{"compound": "Ra2BaCoO4(O2)", "space_group": "C2/c", "method": "r2SCAN+U", "volume per atom [A^3/atom]": 18.2}
{"compound": "AuLaO2", "space_group": "R-3m", "method": "r2SCAN", "volume per atom [A^3/atom]": 19.4}